First-principles data

We ran r2SCAN on Ru<sub>2</sub>HfSi (Fm-3m, #225) (temperature: 300) and found that its max. principal κ<sub>L</sub> (300 K, BTE, r2SCAN) is 16.04 W m⁻¹ K⁻¹, its r2SCAN-BTE orientationally averaged lattice thermal conductivity at 300 K in the isotopically pure limit is 17.92 W m⁻¹ K⁻¹, its four-phonon scattering fraction for heat-carrying modes at 300 K from the Boltzmann transport equation with r2SCAN is 4.4 %, its Λ at κ<sub>cum</sub>/κ<sub>L</sub> = 0.5 (r2SCAN phonon BTE, 300 K) is 28.1 nm, its κ<sub>lat</sub> along the a axis at 300 K from the phonon Boltzmann equation in r2SCAN is 16.04 W m⁻¹ K⁻¹ and its lattice thermal conductivity along the b axis at 300 K (BTE, r2SCAN) is 16.04 W m⁻¹ K⁻¹. When RhSnSbO6 (Pc) is calculated with r2SCAN, the ρ<sub>calc</sub> is 7.17 g/cm^3, the energy relative to competing phases is 49 meV atom⁻¹ and the energy of cohesion is 4.59 eV atom⁻¹. When NaLiZn<sub>4</sub>In<sub>2</sub>Te<sub>8</sub> (P-4, #81) is calculated with HSE06, the V/N is 32.0 Å3/atom. We ran r2SCAN on BaMg(TeO3)2 (Pnma) and found that its V/N is 18.0 Å3/atom. We ran phonons alone in r²SCAN, at 300 K on Zr6BeB11 (P-62m) (spin-orbit: if heavy) and found that its resistivity due to electron-phonon scattering at 300 K is 7.04 micro-ohm cm and its electron MFP at 300 K (r²SCAN, incl. SOC correction if any) is 33.3 nm. When ScHfTi (Ama2, #40) is calculated with r2SCAN, the ρ<sub>calc</sub> is 7.07 g/cm^3, the energy of cohesion is 4.97 eV atom⁻¹ and the N(E<sub>F</sub>) is 0.815 per eV per atom. We ran HSE06 on AlRhO<sub>3</sub> (P6<sub>3</sub>/mmc, #194) (temperature: 300) and found that its phonon thermal conductivity in the direction of highest conductivity at 300 K from HSE06 Boltzmann transport calculations is 133.71 W m⁻¹ K⁻¹, its directionally averaged lattice thermal conductivity κ<sub>L</sub> of the isotopically pure crystal at 300 K from the HSE06 phonon BTE is 102.34 W m⁻¹ K⁻¹, its Γ<sub>4ph</sub>/Γ<sub>total</sub> of heat-carrying modes (300 K, BTE, HSE06) is 1.9 %, its MFP below which phonons contribute 50% of κ<sub>lat</sub> at 300 K (HSE06, BTE) is 110.3 nm, its aa component of the lattice thermal conductivity tensor at 300 K (phonon Boltzmann equation, DFT-HSE06) is 133.71 W m⁻¹ K⁻¹ and its BTE-calculated LTC along the b axis at 300 K using HSE06 is 133.71 W m⁻¹ K⁻¹. When Cu<sub>2</sub>Ta<sub>3</sub>NbO<sub>11</sub> (P2<sub>1</sub>, #4) is calculated with r²SCAN+U, the κ<sub>ph</sub>,a (300 K, r2SCAN+U BTE) is 1.78 W m⁻¹ K⁻¹, the lattice thermal conductivity along the b axis at 300 K (BTE, r2SCAN+U) is 2.18 W m⁻¹ K⁻¹, the κ<sub>ph</sub> ∥ c (300 K, BTE, r2SCAN with Hubbard U) is 1.69 W m⁻¹ K⁻¹, the r2SCAN+U Boltzmann-transport lattice thermal conductivity κ<sub>l</sub> along the highest-κ direction at 300 K is 2.18 W m⁻¹ K⁻¹, the phonon mean free path at 50% cumulative lattice thermal conductivity at 300 K (BTE, r2SCAN+U) is 10.3 nm and the average κ<sub>L</sub> at 300 K without isotope scattering (r2SCAN+U, phonon BTE) is 1.87 W m⁻¹ K⁻¹. We ran r2SCAN on CaAlB<sub>3</sub>O<sub>7</sub> (Pc, #7) and found that its high-frequency dielectric constant is 2.95, its lowest optical phonon frequency ω<sub>opt</sub>(Γ) is 60 cm-1 and its maximum phonon frequency ω<sub>max</sub> at Γ (with NAC) is 1221 cm-1. When Na<sub>3</sub>NbO<sub>4</sub> (I-43m, #217) is calculated with r²SCAN+rVV10, the ΔE<sub>f</sub> is -2.47 eV atom⁻¹. When Rh<sub>5</sub>Si<sub>3</sub> (Pbam, #55) is calculated with r2SCAN, the shear modulus G is 82 GPa and the elastic modulus is 217 GPa. When CdIn2GeN4 (Pmn21) is calculated with DD-r²SCANH with spin-orbit coupling, the excess of the smallest direct bandgap over the fundamental bandgap at the DD-r2SCANH level is 0.00 eV. We ran r2SCAN on HfTiO<sub>4</sub> (Pnc2, #30) and found that its V/N is 11.3 Å3/atom. We ran r2SCAN on MoC6 (R-3m) (no spin) and found that its ρ<sub>calc</sub> is 5.07 g/cm^3, its energy of cohesion is 6.46 eV atom⁻¹ and its N(E<sub>F</sub>) is 0.057 per eV per atom. We ran phonons at Γ and the response to a field (r²SCAN+U) on Tl2Ni2O7 (C2) and found that its low-frequency dielectric constant used as input to AMSET is 15.9 and its effective polar optical phonon energy ħω_po is 22 meV. We ran r2SCAN on Cu3Sc7Ge4W12S42 (P1) and found that its B<sub>0</sub> is 53 GPa. When KCo2Ge2 (I4/mmm) is calculated with r2SCAN, the shear modulus G is 25 GPa and the elastic modulus is 50 GPa. We ran r2SCAN on the (1 0 0) face of Th<sub>4</sub>CN<sub>3</sub> (Pm-3m, #221) and found that its γ<sub>surf</sub> is 1.17 J/m^2. We ran r²SCAN+rVV10 on the (2 1 1) face of L12 ZrIr<sub>3</sub> (Pm-3m, #221) and found that its work function is 4.55 eV. We ran strained cells' stresses (r²SCAN) on half-Heusler LuNiSb (F-43m, #216) and found that its P-wave modulus M as provided to AMSET is 197 GPa. We ran r2SCAN on HfZr<sub>2</sub>Pd<sub>3</sub>Pt<sub>6</sub> (P4/mmm, #123) and found that its V/N is 16.1 Å3/atom. When ZnGa4ON4 (P3m1) is calculated with HSE06 with spin-orbit coupling where it matters, over all directions, the CBM effective mass is 0.32 mₑ. When ScTiH<sub>3</sub> (P4/nmm, #129) is calculated with r2SCAN, the ΔE<sub>f</sub> is -0.56 eV atom⁻¹. When the (11-22) face of WC-type VN is calculated with r2SCAN, the γ<sub>surf</sub> is 3.36 J/m^2. When LiSm<sub>9</sub>Ir<sub>4</sub>O<sub>24</sub> (I4<sub>1</sub>, #80) is calculated with r2SCAN (remark: 4f moments left out), the maximum atomic magnetic moment μ<sub>max</sub> is 0.78 μB, the magnetic polarization J is 0.00 T and the energy of the lowest non-ferromagnetic order relative to the ferromagnetic state is -14 meV per magnetic atom. We ran Boltzmann equation in r²SCAN+U on AgCuO<sub>2</sub> (C2/m, #12) and found that its off-diagonal share of the phonon thermal conductivity at 300 K in an r2SCAN+U BTE calculation is 1.51 % and its mean relative phonon linewidth at 300 K (BTE, r2SCAN+U) is 2.61 %. When Y<sub>2</sub>MgZrS<sub>6</sub> (P2<sub>1</sub>/c, #14) is calculated with r²SCAN+rVV10, the ΔE<sub>f</sub> is -2.09 eV atom⁻¹. When Cd<sub>2</sub>Sn<sub>2</sub>AsP<sub>3</sub> (C2, #5) is calculated with r²SCAN+rVV10, the max. principal κ<sub>L</sub> (300 K, BTE, r2SCAN) is 12.71 W m⁻¹ K⁻¹ and the κ<sub>L</sub> enhancement of the isotopically pure crystal over natural abundance at 300 K in r2SCAN with van der Waals interactions is 2.5 %. When In<sub>2</sub>GaAlSiTe<sub>4</sub> (P1, #1) (temperature: 300) is calculated with Boltzmann equation in r²SCAN+rVV10, the lattice thermal conductivity (κ<sub>xx</sub> + κ<sub>yy</sub> + κ<sub>zz</sub>)/3 at 300 K (r2SCAN, BTE) is 4.42 W m⁻¹ K⁻¹, the κ<sub>lat</sub> along the lowest-conductivity axis (T = 300 K, BTE, r²SCAN) is 4.06 W m⁻¹ K⁻¹, the lattice thermal conductivity anisotropy ratio κ<sub>max</sub>/κ<sub>min</sub> at 300 K (BTE, r2SCAN) is 1.21, the mean relative phonon linewidth at 300 K (BTE, r2SCAN) is 0.88 % and the off-diagonal share of the lattice thermal conductivity at 300 K from r2SCAN Boltzmann transport is 0.81 %. We ran r2SCAN on Na<sub>2</sub>CaTi<sub>3</sub>W<sub>3</sub>FeCo<sub>5</sub>As<sub>9</sub> (Cm, #8) and found that its magnetization M is 0.00 μ_B/atom. When Sc2VC2N (P63/mmc) (spin-orbit: if heavy) is calculated with r2SCAN, the phonon-limited resistivity at 300 K along the most conductive direction (r2SCAN, with any spin-orbit correction) is 21.36 micro-ohm cm, the resistivity along the most resistive direction divided by that along the least resistive (r²SCAN, any spin-orbit correction included) is 1.01, the electrical resistivity due to phonon scattering at 77 K in the Ziman approximation, using r2SCAN with any correction for spin-orbit interaction is 0.66 micro-ohm cm, the phonon-limited (1/ρ)(dρ/dT) at T = 300 K is 0.524 % per K, the Drude relaxation time at 300 K (r2SCAN, with any spin-orbit correction) is 16.1 fs and the plasma frequency ω<sub>p</sub> (r²SCAN, with any spin-orbit correction) is 3.77 eV. When FeO2 (P42/mnm) is calculated with r²SCAN+U, the magnetization M is 0.00 μ_B/atom.